DFT results

With r2SCAN, we obtain for a Rh_Al center in Al3Ni2 [P-3m1] (the lowest of the inequivalent sites) a net Bader charge of rhodium of -1.22 e, a μ(Rh) of 0 μ_B, an Ω_rel of 0.1 Å³, a nearest Rh–Ni separation of 2.52 angstrom and a nearest Rh–Al separation of 2.60 angstrom. Calculations on a surface Rh atom (bonded to 9 Rh, and to Cl and W of the adsorbate; 0.1 Å above the adsorbate-free surface's top heavy atom; one of 2 alike) beside the adsorbed product of the step WCl5 → WCl4* + Cl* on Rh(111) (clean surface) (coverage 1.01 per nm²) with r²SCAN on r²SCAN+rVV10 geometries (remark: the product may have lower forms) yield a ground-state Bader charge of Rh of -0.01 e, a net Bader charge of the core-ionized rhodium atom, core-hole charge included of -0.12 e and a difference between the highest and lowest initial-state Rh 3d5/2 shifts of like atoms of 0.07 eV.